Simulation summary

* bare α-Al2O3(0001), etch step CH2F2(g) → CH2F (on 1 O) + F (on 1 Al) (CH2F2 breaking its C-F bond), 1.37 nm² cell: r2SCAN+rVV10 (remark: not checked against measurements) activation barrier relative to the adsorbed reactants 0.76 eV, E$_{TS}$ (relative to separated reactants) -0.20 eV, backward barrier 1.94 eV
* TiN(111) covered by a complete O layer continuing the N sublattice, with H on one third of the O atoms, reaction O-H* + HfCl4 → O-HfCl3* + HCl, 0.93 nm² cell: optB88-vdW//r2SCAN+rVV10 (remark: r2SCAN+rVV10 missed its lab check on barriers; a higher saddle may lie on the way; includes a surface proton's move; other bonds change too) activation energy from the adsorbed state 0.27 eV
* bare W(110), reaction C4H12NSi* + H2O → C4H13NSi + OH* at a full inhibitor layer of bis(dimethylamino)dimethylsilane (bound by SiMe2(NMe2)2 → SiC4H12N* + C2H6N*; 1.3 per nm²), 1.48 nm² cell: RPBE//r2SCAN+rVV10 (remark: r2SCAN+rVV10 missed its lab check on layers' densities and losses; the products lie above the transition state) activation energy from the adsorbed state 0.31 eV, apparent activation energy relative to the separated reactants 0.80 eV
* GaN (0001) face covered with adsorbed hydrogen, reaction SiH4(g) + H* → SiH3* + H2(g) (exchange with a surface group; the molecule's Si atom gives one of its own H atoms to the leaving group, and takes the surface's) at a surface Ga atom, H on three top atoms in four, 1.05 nm² cell: rev-vdW-DF2//r2SCAN+rVV10 (remark: not checked against measurements; the saddle covers only part of the step) activation barrier relative to the adsorbed state 1.02 eV, TS energy vs. separated reactants 0.48 eV, reverse activation barrier measured from the adsorbed final state 0.83 eV
* Si(100)-(2×1), with one F on each dimer atom, etch step (*Si)2(*SiF)SiF + HF(g) → (*Si)2SiF2 + *SiHF (HF breaking the Si-Si dimer bond), 1.18 nm² cell: ωB97M-V//r2SCAN+rVV10 (remark: r2SCAN+rVV10 missed its lab check on barriers) activation barrier relative to the adsorbed state 1.57 eV, E$_{TS}$ relative to the separated reactants 1.26 eV, barrier height for the reverse reaction 2.99 eV, overall barrier (largest rise from any state to a later one) 1.57 eV
* methylated amorphous SiO$_{2}$ as a model for SiOCH, with 2.8 Si–CH$_{3}$ nm⁻² and 1.4 OH nm⁻², reaction O-H* + SiH4 → O-SiH3* + H2, 1.45 nm² cell: optB88-vdW//r2SCAN+rVV10 (remark: r2SCAN+rVV10 missed its lab check on barriers; one patch of a glass that a learned potential made; the slab may have a lower form) activation energy from the adsorbed state 1.73 eV, apparent activation energy relative to the separated reactants 1.31 eV
* a-InGaZnO$_{4}$, reaction In-O + H2O → In-OH + H-O of one molecule with one In-O bond, at the bond with the lowest transition state found: rev-vdW-DF2 on r2SCAN+rVV10 geometries (remark: barely checked against measurements; a learned potential made the glass; probably about 0.2 eV too low, to judge by coupled cluster on molecules; the search is unsure in glasses with a metal; the molecule may have easier ways to react; the attacked bond doesn't fully break; includes the molecule's move from another atom, where it may react more easily) activation energy E$_{a}$ from the lowest-energy pre-reaction state at the bond 0.09 eV
* MgF$_{2}$ surface with (110) orientation, ligand transfer F* + Hhfac → hfac* + HF, which hands hfac to a top Mg atom (originally bonded to 5 F), 1.58 nm² cell: ωB97M-V//r2SCAN+rVV10 (remark: r2SCAN+rVV10 missed its lab check on barriers; a lower path may exist; the products lie above the transition state; the saddle covers only part of the step) energy barrier from the start of the reaction path 0.40 eV, E$_{TS}$ relative to the separated reactants -0.95 eV
* hydroxylated m-HfO$_{2}$($\bar{1}$11) with 2.3 terminal and 2.3 bridging OH groups per nm², reaction O-H* + HfCp(NMe2)3 → O-Hf(C5H5)(NMe2)2* + HNMe2 (first ligand exchange), 1.31 nm² cell: HSE06-D3(BJ)//r2SCAN+rVV10 (remark: r2SCAN+rVV10 missed its lab check on barriers; a barrierless path may exist; a higher saddle may lie on the way; a lower path may exist) activation barrier relative to the adsorbed state 0.04 eV, TS energy vs. separated reactants -1.46 eV
* Cu(111) with 4.6 F per nm² on its terrace, etch step *CuF + *F → CuF2(g) (the Cu is an adatom, and takes F from the terrace), 0.88 nm² cell: rev-vdW-DF2//r2SCAN+rVV10 (remark: not checked against measurements) energy barrier from the start of the reaction path 0.18 eV, reverse reaction barrier with the products still adsorbed 0.63 eV
* hydroxylated monoclinic ZrO2(-111), with 4.5 bridging OH per nm², reaction Mo(CO)6 → MoC6O6* (in which its C bonds to the surface's O), 1.33 nm² cell: ωB97M-V//r2SCAN+rVV10 (remark: r2SCAN+rVV10 missed its lab check on barriers) activation energy from the adsorbed state 1.03 eV, apparent activation energy relative to the separated reactants 0.28 eV
* pristine Co(0001), reaction Ru(dmbd)(CO)3 → C9H9O3Ru* + H* (by C-H scission; Ru(dmbd)(CO)3 = tricarbonyl(2,3-dimethylbutadiene)ruthenium), 0.84 nm² cell: rev-vdW-DF2//r2SCAN+rVV10 (remark: r2SCAN+rVV10 missed its lab check on barriers; crowded by its periodic images) activation energy from the adsorbed state 0.51 eV, apparent activation energy relative to the separated reactants -2.03 eV
* otherwise H-terminated 4H-SiC(000$\bar{1}$) with bilayer steps, reaction N2(g) → N2* (addition to dangling bonds; one N atom bonds to each site) at two neighbouring atoms of a step's edge (bare Si and bare Si), 2.62 nm² cell: ωB97M-V//r2SCAN+rVV10 (remark: r2SCAN+rVV10 missed its lab check on barriers; a spin crossing wasn't calculated; its electronic state is in doubt) activation barrier relative to the adsorbed state 0.36 eV, reverse activation barrier E$_{a}$(rev) 0.91 eV, overall energy barrier (largest rise from any state to a later one) 0.36 eV
* pristine Mo(110), reaction MoCl5 → MoCl5* (between the inhibitors) at a full inhibitor layer of butanal (bound by butanal → C4H7O* + ½ H2; 5.9 per nm²), 1.54 nm² cell: optB88-vdW//r2SCAN+rVV10 (remark: not checked against measurements; the adsorbed precursor is ionized, so this holds only at about one per cell; the inhibitors move aside, over an unknown barrier; the top may be a constrained point on the way into the layer) activation energy from the adsorbed state 1.00 eV
* β-Si3N4(0001) with 6.0 NH2 and 6.0 NH per nm², reaction N-Hf(C5H5)(NMe2)2* + NH3 → N-Hf(C5H5)(NH2)(NMe2)* + HNMe2 (co-reactant's ligand exchange; following N-H* + HfCp(NMe2)3 → N-Hf(C5H5)(NMe2)2* + HNMe2; the grafted Hf is bonded to one NH of the surface), 1.50 nm² cell: ωB97M-V//r2SCAN+rVV10 (remark: r2SCAN+rVV10 missed its lab check on barriers) activation barrier relative to the adsorbed state 0.82 eV, TS energy vs. separated reactants 0.49 eV, reverse activation barrier measured from the adsorbed final state 0.47 eV, energetic span δE, max(E$_{j}$ − E$_{i}$) with state j after state i, desorption included 0.82 eV
* clean 2×1-reconstructed Si(001) surface with one P impurity just beneath the reaction site, reaction Si2H6(g) → Si2H5* + H* (dissociative adsorption) at the two atoms of one dimer (bare Si and bare Si), 2.36 nm² cell: HSE06-D3(BJ)//r2SCAN+rVV10 (remark: r2SCAN+rVV10 missed its lab check on barriers; its electronic state is in doubt) activation barrier relative to the adsorbed state 0.46 eV, TS energy vs. separated reactants -0.37 eV, reverse activation barrier E$_{a}$(rev) 2.28 eV, overall energy barrier (largest rise from any state to a later one) 0.46 eV
* H/AlN(0001), with the reaction site excluded from the H coverage, reaction Mg(C5H5)2(g) + NH2* → NH(MgC5H5)* + C5H6(g) (exchange with a surface group; the two bonds swap partners) at a surface Al atom, H on three top atoms in four, a neighbouring Al bears H, 1.00 nm² cell: RPBE//r2SCAN+rVV10 (remark: not checked against measurements; the surface rearranged as it relaxed) activation barrier from an intermediate 1.66 eV, TS energy vs. separated reactants 1.59 eV, barrier for the back reaction out of an intermediate 1.46 eV
* bare Ir(111), reaction Cl* + H* → HCl (ligand's removal by adsorbed hydrogen; following HCl → Cl* + H*), 1.02 nm² cell: RPBE//r2SCAN+rVV10 (remark: not checked against measurements) activation energy barrier (E$_{a}$) 0.90 eV, reverse activation barrier measured from the adsorbed final state 0.07 eV, energetic span δE, max(E$_{j}$ − E$_{i}$) with state j after state i, desorption included 0.90 eV
* Cl-terminated Si$_{0.5}$Ge$_{0.5}$(100)-(2×1) with one Cl per dimer atom, etch step (*Ge)2(*SiCl)GeCl + HCl(g) → (*Ge)(*SiCl)GeCl2 + *GeH (HCl breaking the Ge-Ge back bond), at the Ge that starts bonded to Cl at 2.16, Ge at 2.44, Ge at 2.45 and Si at 2.47 Å, whose 2.45 Å bond breaks, 1.22 nm² cell: RPBE//r2SCAN+rVV10 (remark: r2SCAN+rVV10 missed its lab check on barriers; a lower path may exist; one random arrangement of the alloy) activation barrier relative to the adsorbed reactants 2.15 eV, E$_{TS}$ (relative to separated reactants) 2.21 eV, backward barrier 1.17 eV, overall energy barrier (largest rise from any state to a later one) 2.21 eV
* germanium (100) surface in the 2×1 reconstruction with one hydrogen atom at each end of every dimer, etch step (*Ge)2(*GeH)GeH + H2O(g) + H2O(g) → (*Ge)(*GeH)GeH(OH) + *GeH + H2O(g) (H2O breaking the Ge-Ge back bond, with a second H2O as the proton's relay), 1.28 nm² cell: HSE06-D3(BJ)//r2SCAN+rVV10 with a ωB97M-V cluster correction (remark: r2SCAN+rVV10 missed its lab check on barriers) activation barrier relative to the adsorbed reactants 2.21 eV, E$_{TS}$ (relative to separated reactants) 1.59 eV, E(TS) − E(adsorbed products) 1.22 eV, maximum energy increase from any state to any later state along the reaction path, counting desorption 2.21 eV
* hexagonal wurtzite ZnO(0001) surface hydroxylated with 5.6 bridge-bonded OH per nm², reaction O-ZnEt* + H2O → O-Zn(OH)* + C2H6 (co-reactant's ligand exchange; following O-H* + ZnEt2 → O-ZnEt* + C2H6; the grafted Zn is bonded to one O and one OH of the surface), 1.08 nm² cell: HSE06-D3(BJ)//r2SCAN+rVV10 (remark: r2SCAN+rVV10 missed its lab check on barriers; the barrier may be largely the molecule's release from another site; the polar slab has an unscreened field) activation barrier relative to the adsorbed state 1.13 eV, TS energy vs. separated reactants -0.06 eV, reverse activation barrier measured from the adsorbed final state 1.19 eV
* a-SiO_x with x = 1.5 (simulation cell: Si$_{44}$O$_{66}$), reaction Si-O + H2O → Si-OH + H-O of one molecule with one Si-O bond, at the bond with the lowest transition state found: r2SCAN on r2SCAN+rVV10 geometries (remark: barely checked against measurements; the glass is a bond-switching model; probably about 0.2 eV too low, to judge by coupled cluster on molecules) activation energy E$_{a}$ from the lowest-energy pre-reaction state at the bond 0.89 eV